First-principles data

* Zr₃TaN₂(010) surface (Cmcm, #63), 11.0-Å-thick slab: HISS E_vac − E_F 3.68 eV